formula	symmetry	system	theory	volume per atom [Å³/atom]
SrPdCuGe2	I-4m2, No. 119	-	revTPSS	18.5
AlB2N3	P63mc	-1% biaxial strain in the (0001) plane	PET-OMat-S (machine-learned potential)	7.4